First-principles data

formula; space group; system; theory; result
SiGe; Cm; +1.2% uniaxial strain along [010]; CHGNet 0.3.0 (machine-learned potential); volume 22.1 Å³/atom
orthorhombic ordered Sn₀.₅Ge₀.₅Te₂; Cmmm; -; GGA-PBE; "density 5.695 g/cm³; mean distance to the nearest neighbour 2.872 Å; lattice constant a 9.564 Å; lattice constant b 9.734 Å; lattice constant c 4.395 Å; mean distance from the Te site to its 3 nearest neighbours 2.912 Å"